We ran transition-state theory on rev-vdW-DF2//r²SCAN+rVV10 on the reaction O-H* + Ru(dmbd)(CO)3 → O-Ru(CO)3(dmbd·H)* (Ru(dmbd)(CO)3 = tricarbonyl(2,3-dimethylbutadiene)ruthenium) at a full inhibitor layer of acetic acid (bound by AcOH + OH* → C2H3O2* + H2O; 0.7 per nm²) on methyl-functionalized amorphous SiO<sub>2</sub> (model of SiOCH) with 2.8 Si-CH<sub>3</sub>/nm² and 1.4 OH/nm² (1.45 nm² cell, gas at 10 Pa) (remark: not checked against measurements; an unconfirmed saddle; one patch of a glass that a learned potential made; the product can fall back, so it assumes a further step that takes 1 s; the slab may have a lower form; with estimated vibrations) and found that its log₁₀ of the net reaction rate per surface site (s⁻¹) at 150 °C, side reactions ignored is -34.8, its log₁₀ of the net reaction rate per surface site (s⁻¹) at 250 °C, side reactions ignored is -31.1 and its log₁₀ of the net reaction rate per surface site (s⁻¹) at 350 °C, side reactions ignored is -28.5.

We ran PBEsol on the Al_Hf substitutional defect in the TiN(001)/m-HfO<sub>2</sub>(010)/TiN(001) heterostructure with 7.5 O/nm² in excess (3.4 Å from the electrode's outer plane at interface 1, in the monoclinic HfO2, at a site bonded to 7 O, 9.4×10¹³ per cm²) (remark: one site in one model; the defect moves or rebonds away from this site; includes a wider rearrangement of the stack; not checked against measurements) and found that its formation energy at the electrode's Fermi level, against fcc Al and hcp Hf is 2.51 eV.

When a Zn atom (bonded to 4 O at 1.91 to 2.11 Å) in indium zinc oxide (amorphous, 1 In per 1 Zn) (defect-free, quenched sample 1) is calculated with r²SCAN with semicore states (remark: such values missed their lab check; a learned potential made the glass), the ⁶⁷Zn quadrupole coupling constant (C_Q) is 30.9 MHz.

We ran ωB97M-V/SMD//B3LYP-D4 with no outer waters on [Co(CO<sub>3</sub>)(H<sub>2</sub>O)<sub>4</sub>](aq) (distorted octahedral, quartet, ligand bound by 2 O; ligand, in any protonation state: carbonate) and found that its IAO partial charge of Co is 1.40 e, its IAO-derived net charge of bound CO<sub>3</sub> is -1.74 e, its average intrinsic atomic orbital (IAO) charge per coordinated water molecule is 0.08 e, its partial charge on the most positive H atom from intrinsic atomic orbital analysis is 0.434 e and its spin population at the Co center is 2.77.

When an O atom (bonded to 1 In and 2 Ga; 2.76 Å from the defect) at interstitial H (charge +1; as a hydroxyl; nearest metals Ga at 2.4 Å, Ga at 2.5 Å, In at 2.5 Å, In at 2.6 Å and Zn at 3.3 Å) in amorphous InGaZnO<sub>4</sub> is calculated with LAK on r²SCAN geometries (remark: such values missed their lab check; a learned potential made the glass), the C_Q(¹⁷O) is 3.69 MHz.

We ran r²SCAN on cubic Ge (Fd-3m) (under a constant hydrostatic pressure of 4 GPa, in shear on (111) along [11-2], other stresses relaxed, stress and strain counted from the hydrostatic state) and found that its shear component of the Cauchy stress at an imposed shear strain of 1.4% is 0.68 GPa, its shear component of the Cauchy stress at an imposed shear strain of 3.5% is 1.63 GPa, its shear component of the Cauchy stress at an imposed shear strain of 7% is 3.05 GPa, its shear component of the Cauchy stress at an imposed shear strain of 10.5% is 4.17 GPa, its shear component of the Cauchy stress at an imposed shear strain of 14% is 5.01 GPa and its shear component of the Cauchy stress at an imposed shear strain of 17.5% is 5.54 GPa.

When one H2O molecule on free-standing monolayer h-BN with a four-atom hole (one N and its three neighbours) whose 6 rim atoms are replaced by O is calculated with transition-state theory on RPBE-D3(0) on r²SCAN+rVV10 geometries (remark: not checked against measurements; rough, by a factor of ten or more; no tunnelling), the log10 of the through-sheet barrier-crossing rate (s⁻¹ per pore, from the gas phase at 1 bar, 25 °C) is -9.4 and the log10 of the through-sheet barrier-crossing rate (s⁻¹ per pore, from the gas phase at 1 bar, 400 °C) is -1.6.

We ran r²SCAN+rVV10 on an isolated tungsten adatom on the clean (0001) face of alpha-phase Al<sub>2</sub>O<sub>3</sub> (remark: this method missed its lab check on metal adatoms) and found that its adatom adsorption energy, E<sub>ads</sub> = E(slab+atom) − E(slab) − E(atom) is -2.244 eV.

We ran LAK on r²SCAN geometries on a Ga atom (neighbours O at 1.88, 1.91, 1.93 and 2.09 Å; H at 1.69 Å; nearest metal Ga at 2.84 Å; 1.69 Å from the defect) at an O vacancy holding one H (charge 0; as H on metal; the missing O was bonded to 3 Ga; nearest metals Ga at 1.6 Å, Ga at 1.8 Å, Ga at 2.0 Å, Ga at 3.2 Å and Ga at 3.4 Å) in amorphous Ga2O3 (remark: a learned potential made the glass; this form is never the stable one in HSE06) and found that its spin-up minus spin-down s-electron count in the atomic PAW sphere is 0.052 electrons, its p-orbital spin population in the atom's PAW sphere is 0.051 electrons and its d-orbital spin population in the atom's PAW sphere is 0.009 electrons.

We ran ωB97X-D3(BJ) on gaseous MoCl2(OMe)⁺ (triplet, cation of: dichloro(methoxo)molybdenum) and found that its E<sub>ZPE</sub> is 1.212 eV, its lowest normal-mode frequency (harmonic) is 38 cm^-1 and its maximum harmonic wavenumber ν̃_max is 3218 cm^-1.

We ran r²SCAN+rVV10 on Al,Sc-codoped m-ZrO<sub>2</sub> (P21/c), 6.25% Al and 6.25% Sc per cation site, compensating V_O on 3.12% of O sites (stress-free, one quasi-random Zr28Al2Sc2O62 cell) (remark: not checked against measurements) and found that its K<sub>VRH</sub> is 177 GPa and its shear modulus (Voigt–Reuss–Hill average) is 86 GPa.

When the reaction Si-O + H2O → Si-OH + H-O of one molecule with one Si-O bond in SiOCN glass (H atomic fraction 11%, model stoichiometry Si<sub>40</sub>O<sub>40</sub>N<sub>18</sub>C<sub>10</sub>H<sub>14</sub>) (at one 1.62 Å bond picked as typical, with the attacked Si bonded to 3 O and 1 N, and the leaving O to 2 Si at an angle of 120° to the bond) is calculated with PBE0-D3(BJ) on r²SCAN+rVV10 geometries (remark: the same calculation in r2SCAN+rVV10 missed its lab check on reaction energies; the glass is a bond-switching model; the attacked bond doesn't fully break), the E(product) − E(empty glass) − E(free molecule) is 0.98 eV.

When the reaction N-H* + Si(nBu)(OH)3 → N-Si(nBu)(OH)2* + H2O (Si(nBu)(OH)3 = butyltrihydroxysilane) on amorphous Si3N4 with 4.3 NH2 and 4.3 NH per nm² (1.16 nm² cell, gas at 10 Pa) is calculated with transition-state theory on r²SCAN+rVV10 (remark: this method missed its lab check on sticking probabilities; its edge-sharing tetrahedra may be unusually reactive; one patch of a glass that a learned potential made; the slab has a lower form; with estimated vibrations), the log10(ν / s⁻¹) of the reaction out of the adsorbed state at 250 °C is 12.3 and the log10 of the rate constant from the adsorbed state in s⁻¹ at 250 °C is -2.7.

When the reaction MoBr2* → MoBr* + Br* on Si-terminated tetragonal MoSi2(112) precovered with 12.1 O per nm² (1.24 nm² cell) is calculated with r²SCAN+rVV10//rev-vdW-DF2 (remark: the same calculation in rev-vdW-DF2 missed its lab check on clean surfaces' barriers; the surface itself rearranges; the layer rearranges into a higher form than its reference, and a lower one may exist; the layer has a lower arrangement that the search missed; the saddle has no imaginary mode on a rigid slab; may include a further rebuilding of the surface; the products may have a lower form, or attract), the reverse barrier referenced to the products adsorbed separately is 0.96 eV.

We ran HSE06 on r²SCAN geometries on an In atom (bonded to 6 O; 3.73 Å from the defect) at an O vacancy holding one H (charge +1; as H on metal; the missing O was bonded to 3 In; nearest metals In at 2.0 Å, In at 2.1 Å, In at 2.2 Å, In at 3.7 Å and In at 3.7 Å) in amorphous In-Ga oxide (In:Ga = 3:1) (remark: such values missed their lab check, which had only other elements; a learned potential made the glass) and found that its ¹¹⁵In nuclear quadrupole coupling constant (C_Q) is 186 MHz.

When a pair made of a hafnium vacancy and hydrogen in an interstitial position in monoclinic HfO<sub>2</sub> (P2<sub>1</sub>/c) (charge -3, atom: Hf with 7 O at 1.94 to 2.38 Å, 2.9 Å from the defect) is calculated with HSE06 ΔSCF on r²SCAN geometries (remark: such values missed their lab check, which had only other elements; the frozen core may make Hf's shifts 10 to 20% too large), the Hf 4f core-level shift relative to the perfect crystal is -0.99 eV.

We ran LAK on r²SCAN+rVV10 geometries on hexagonal 2H-MoS<sub>2</sub> (P63/mmc) with Mo sites 2% occupied by Nb (3.7×10²⁰ dopants/cm³) (bulk layered crystal, periodic array of neutral dopants, at the undoped r2SCAN+rVV10 lattice, no spin-orbit coupling) (remark: not checked against measurements) and found that its energy of the conduction valley at K relative to the band edge (undoped host) is 0.038 eV and its change on doping in the energy of the conduction valley at K relative to the band edge is 0.006 eV.

When a C atom (bonded to 4 Si at 1.87 to 1.93 Å; 1.9 Å from the defect's centre; 1.3 Å into the 4H-SiC from the interface at the Si face (0001) of 4H-SiC) at a Si dangling bond (backed by three C) (charge 0; spin moment 1 μB; 0.7 Å into the 4H-SiC from the interface at the Si face (0001) of 4H-SiC) in a stack of nitrided SiO<sub>2</sub> film on the polar 4H-SiC surfaces is calculated with PBEsol ΔSCF on HSE06 geometries (remark: atoms' shifts narrowly missed their lab check; one small model of the interface), the ΔE<sub>B</sub>^initial(C 1s) vs. the same atom without the defect is 0.13 eV and the C 1s ΔBE, final-state part (with defect minus without, same atom) is -0.09 eV.

When the reaction OH* + Hacac → acac* + H2O (Hacac = acetylacetone (enol)) on native oxide of tungsten, modeled as amorphous WO<sub>3</sub> with 4.1 OH per nm² (1.46 nm² cell, gas at 10 Pa) is calculated with transition-state theory on ωB97M-V//r²SCAN+rVV10 (remark: not checked against measurements; one patch of a glass that a learned potential made; other bonds change too; with estimated vibrations), the Arrhenius desorption energy E<sub>des</sub> of the gaseous product, T = 250 °C is 0.40 eV and the 250 °C desorption rate constant of the gaseous product, as log10(k/s⁻¹) is 12.6.

When wurtzite AlN doped with 16.7% Lu on the cation sites ((0001) film at +3% biaxial strain, one quasi-random Al40Lu8N48 cell, uniform polarization reversal through the layered hexagonal structure) is calculated with HSE06 on r²SCAN+rVV10 geometries (remark: not checked against measurements), the ferroelectric switching barrier is 201.7 meV per formula unit.

When gaseous AlMe(OSiH3)⁻ (anion of: methyl(siloxo)aluminium) is calculated with ωB97M-V//ωB97X-D3(BJ), the spin multiplicity of the lowest electronic state is 1.

We ran r²SCAN on an O vacancy holding two H in amorphous In-Ga-Zn oxide (In:Ga:Zn = 1:4:1) (remark: a learned potential made the glass; not checked against measurements) and found that its standard deviation over sites of the reaction energy per H for filling the vacancy from H<sub>2</sub> gas, charge state 0 empty and 0 filled, Fermi level at the CBM is 0.23 eV and its standard deviation over sites of the reaction energy per H for filling the vacancy from H<sub>2</sub> gas, charge state +2 empty and 0 filled, Fermi level at the CBM is 0.22 eV.

When ZrCl<sub>4</sub> adsorbate on 4H-SiC(0001) with a complete Si–H termination layer (coverage 1.02 per nm², intact) is calculated with rev-vdW-DF2//r²SCAN+rVV10 (remark: not checked against measurements), the adsorption energy (negative if bound) is -0.31 eV.

We ran r²SCAN on polar orthorhombic (Pca21) ZrO2 with Ti on 6.25% of the cation sites ((001) film at +1% biaxial strain, one quasi-random Zr30Ti2O64 cell, uniform polarization reversal with oxygen crossing the cation planes, through Pbcm) (remark: the same calculation in r2SCAN+rVV10 missed its lab check; real films switch at far lower fields) and found that its intrinsic E<sub>c</sub> from the steepest slope of the path (forward) is 14.0 MV/cm and its backward intrinsic coercive field (maximum-slope estimate from the switching path) is 14.0 MV/cm.